DFT results

RPBE//rev-vdW-DF2 predicts that SiCl₃(ads) → SiCl₂(ads) + Cl(ads) on the W(110) surface has an activation barrier relative to the adsorbed reactant of 0.12 eV. rev-vdW-DF2 predicts that the reaction SiCH₃* + H* → CH₄* + Si* on Co/Si-terminated CoSi(100) has a TS C···Si distance (bond cleavage) of 2.23 Å, a C-H bond length in the transition state (forming bond) of 1.47 Å, a magnitude of the TS imaginary frequency with the slab atoms held fixed of 1237 cm^-1, a q_ads(TS), net Bader charge of 0.24 e and a zero-point vibrational energy correction to the forward reaction barrier of -0.09 eV.